Crystal & Symmetry & System & Functional & Remark & Shortest Pd–Sb bond length, q = +1 [Å] & Magnitude of the Pd displacement from its lattice site for defect charge +1 [Å] \\
\hline
GaAlSb$_2$ & P-4m2 & Pd-for-Ga substitution (PdGa), alloy with ordered site occupancies & hybrid DFT (HSE06) & this charge state isn't settled & 2.56 & 0.17 \\